DFT-LDA run on GeH8Pb in Amm2, constrained to the PbSnH8 lattice finished: density of states within about 0.2 eV of the Fermi level = 0.192 states/eV per atom
r2SCAN meta-GGA run on CCo3Hg in Pm-3m finished: density of states within about 0.2 eV of the Fermi level = 0.509 states/eV per atom, spin polarisation near the Fermi level = -55.38 %, largest spin moment on one atom = 1.686 μB